Task: estimate the GGA-PBEsol result for the (1 1 1) surface of cesium hexachlorotitanate (Cs₂TiCl₆) in Fm3̄m, no. 225 (film thickness 11.8 Å).
Answer: surface energy per unit area 0.07 J m⁻²